First-principles data

| crystal | space group | theory | result |
|---|---|---|---|
| Ba2ZrOSe3 | Immm | r2SCAN+rVV10 | quadrupole coupling size (Zr) 94.6 MHz; highest NQR line (Zr) 28.4 MHz; field gradient Vzz (O) -2.29 ×10²¹ V/m²; field gradient's asymmetry (O) 0.27; quadrupole coupling size (O) 1.42 MHz; highest NQR line (O) 0.419 MHz |
| Rb2KCoF6 (rubidium potassium cobalt fluoride) | C2/m, No. 12 | r2SCAN+U | quadrupole coupling size (K) 0.869 MHz; highest NQR line (K) 0.469 MHz; field gradient Vzz (Co) 23.8 ×10²¹ V/m²; field gradient's asymmetry (Co) 0.08; quadrupole coupling size (Co) 242 MHz; highest NQR line (Co) 51.8 MHz |
| LaEuRu4Si4 (lanthanum europium ruthenium silicide) | P4/mmm, No. 123 | DFT (r2SCAN) | quadrupole coupling size (Eu) 413 MHz; highest NQR line (Eu) 124 MHz; field gradient Vzz (Ru) 6.83 ×10²¹ V/m²; field gradient's asymmetry (Ru) 0.07; quadrupole coupling size (Ru) 76.0 MHz; highest NQR line (Ru) 22.8 MHz |
| intermetallic SrPdZnGa2 | I-4m2, No. 119 | DFT (r2SCAN) | quadrupole coupling size (Pd) 75.8 MHz; highest NQR line (Pd) 22.7 MHz; field gradient Vzz (Ga) 2.46 ×10²¹ V/m²; field gradient's asymmetry (Ga) 0.18; quadrupole coupling size (Ga) 10.2 MHz; highest NQR line (Ga) 5.11 MHz |
| Cs2InTiCl6 (cesium indium titanium chloride) | Immm, No. 71 | r2SCAN+U+rVV10 | quadrupole coupling size (In) 10.7 MHz; highest NQR line (In) 1.77 MHz; field gradient Vzz (Ti) 8.68 ×10²¹ V/m²; field gradient's asymmetry (Ti) 0.08; quadrupole coupling size (Ti) 51.9 MHz; highest NQR line (Ti) 11.1 MHz |
| intermetallic BaNi2In | R-3m, No. 166 | DFT (r2SCAN) | quadrupole coupling size (Ni) 16.0 MHz; highest NQR line (Ni) 8.01 MHz; field gradient Vzz (In) 24.0 ×10²¹ V/m²; field gradient's asymmetry (In) 0.00; quadrupole coupling size (In) 447 MHz; highest NQR line (In) 74.5 MHz |
| CsNa2MoF6 | P21/c | r2SCAN+U | quadrupole coupling size (Na) 2.41 MHz; highest NQR line (Na) 1.36 MHz; field gradient Vzz (Mo) 3.30 ×10²¹ V/m²; field gradient's asymmetry (Mo) 0.81; quadrupole coupling size (Mo) 1.75 MHz; highest NQR line (Mo) 0.478 MHz |
| ScZrCS | P-6m2, No. 187 | DFT (r2SCAN) | quadrupole coupling size (Zr) 5.04 MHz; highest NQR line (Zr) 1.51 MHz; field gradient Vzz (C) 0.46 ×10²¹ V/m²; field gradient's asymmetry (C) 0.00 |
| KY2NbO6 (potassium yttrium niobium oxide) | C2/m, No. 12 | DFT (r2SCAN) | quadrupole coupling size (Nb) 68.3 MHz; highest NQR line (Nb) 11.4 MHz |
| intermetallic TiV4Cr | P21/m, No. 11 | DFT (r2SCAN) | quadrupole coupling size (Cr) 4.02 MHz; highest NQR line (Cr) 2.01 MHz |
| CuNiCr2O8 | C2/m | r2SCAN+U | quadrupole coupling size (Ni) 1.80 MHz; highest NQR line (Ni) 0.987 MHz; field gradient Vzz (Cr) 2.15 ×10²¹ V/m²; field gradient's asymmetry (Cr) 0.67; quadrupole coupling size (Cr) 7.80 MHz; highest NQR line (Cr) 4.18 MHz |
| Na4Sc3VTe8 (sodium scandium vanadium telluride) | R-3m, No. 166 | r2SCAN+rVV10 | quadrupole coupling size (V) 4.32 MHz; highest NQR line (V) 0.926 MHz |
| BaSrPd3P3 (barium strontium palladium phosphide) | Immm, No. 71 | DFT (r2SCAN) | quadrupole coupling size (Sr) 13.6 MHz; highest NQR line (Sr) 2.23 MHz |
| intermetallic Ca3Ni6Cu2Al | R-3m, No. 166 | DFT (r2SCAN) | quadrupole coupling size (Cu) 28.8 MHz; highest NQR line (Cu) 14.4 MHz; field gradient Vzz (Al) -2.49 ×10²¹ V/m²; field gradient's asymmetry (Al) 0.00; quadrupole coupling size (Al) 8.82 MHz; highest NQR line (Al) 2.65 MHz |
| MgPd3Sb (magnesium palladium antimonide) | P2/m, No. 10 | DFT (r2SCAN) | quadrupole coupling size (Sb) 182 MHz; highest NQR line (Sb) 50.0 MHz |
| Fr2LiAsO4 | Cmc21, No. 36 | DFT (r2SCAN) | quadrupole coupling size (As) 11.2 MHz; highest NQR line (As) 5.75 MHz |
| Rb2KYCl6 | P21/c | r2SCAN+rVV10 | quadrupole coupling size (K) 0.764 MHz; highest NQR line (K) 0.396 MHz; field gradient Vzz (Y) 0.77 ×10²¹ V/m²; field gradient's asymmetry (Y) 0.76 |
| BaGdCuSe2S | Cmcm | r2SCAN+rVV10 | quadrupole coupling size (Gd) 112 MHz; highest NQR line (Gd) 59.8 MHz; field gradient Vzz (Cu) -0.53 ×10²¹ V/m²; field gradient's asymmetry (Cu) 0.50; quadrupole coupling size (Cu) 2.84 MHz; highest NQR line (Cu) 1.48 MHz |
| NaTb(SO4)2·H2O | P3121, No. 152 | DFT (r2SCAN) | quadrupole coupling size (H) 0.289 MHz; highest NQR line (H) 0.225 MHz; field gradient Vzz (S) -0.41 ×10²¹ V/m²; field gradient's asymmetry (S) 0.80; quadrupole coupling size (S) 0.688 MHz; highest NQR line (S) 0.379 MHz |
| TiVAs (titanium vanadium arsenide) | Pnma, No. 62 | DFT (r2SCAN) | quadrupole coupling size (V) 4.15 MHz; highest NQR line (V) 0.878 MHz; field gradient Vzz (As) 3.66 ×10²¹ V/m²; field gradient's asymmetry (As) 0.16; quadrupole coupling size (As) 27.5 MHz; highest NQR line (As) 13.8 MHz |
| intermetallic CoPd2Sn4 | R-3m, No. 166 | DFT (r2SCAN) | quadrupole coupling size (Pd) 76.6 MHz; highest NQR line (Pd) 23.0 MHz |
| intermetallic Cu8Zn2Ga | Immm, No. 71 | DFT (r2SCAN) | quadrupole coupling size (Ga) 9.25 MHz; highest NQR line (Ga) 4.84 MHz |
| intermetallic Rb2NaBi | P63/mmc, No. 194 | r2SCAN+rVV10 | quadrupole coupling size (Na) 4.11 MHz; highest NQR line (Na) 2.06 MHz; field gradient Vzz (Bi) -1.65 ×10²¹ V/m²; field gradient's asymmetry (Bi) 0.00; quadrupole coupling size (Bi) 16.9 MHz; highest NQR line (Bi) 2.81 MHz |
| C13H12ClNO | P21, No. 4 | r2SCAN+rVV10 | quadrupole coupling size (N) 1.53 MHz; highest NQR line (N) 1.52 MHz; field gradient Vzz (Cl) 3.39 ×10²¹ V/m²; field gradient's asymmetry (Cl) 0.66; quadrupole coupling size (Cl) 6.69 MHz; highest NQR line (Cl) 3.58 MHz |